When an ordered monolayer of the carboxylic acid C13H26O2 (R-COOH → RCOO* + H*, R = dodecyl, H* on a surface anion) on bare tetragonal SrTiO3(001), SrO-ended (grafting density 3.3 molecules/nm², 1 per simulation cell) is calculated with BEEF-vdW on rev-vdW-DF2 geometries (remark: not checked against measurements), the per-molecule reaction energy ΔE_r (from the uncoated surface and gaseous reactant, ΔE_r < 0 favorable) is -2.82 eV. We ran rev-vdW-DF2 on an ordered monolayer of the sulfonic acid C6H6O3S (R-SO3H → RSO3* + ½ H2, R = phenyl) on clean Rh(111) single-crystal surface (grafting density 4.02 molecules/nm², 2 per simulation cell) (remark: not checked against measurements) and found that its per-molecule reaction energy ΔE_r (from the uncoated surface and gaseous reactant, ΔE_r < 0 favorable) is -1.48 eV, its ΔE_rxn per unit area (vs uncoated surface + gas, negative if exothermic) is -6.0 eV/nm² and its substrate workfunction (WF) before SAM deposition is 5.45 eV. We ran BEEF-vdW on rev-vdW-DF2 geometries on an ordered monolayer of the thiol C7H8S (R-SH → RS* + H*, R = benzyl, H* on a surface anion) on pristine α-Al2O3(0001) (grafting density 5.11 molecules/nm², 2 per simulation cell) (remark: not checked against measurements) and found that its per-molecule reaction energy ΔE_r (from the uncoated surface and gaseous reactant, ΔE_r < 0 favorable) is -1.41 eV.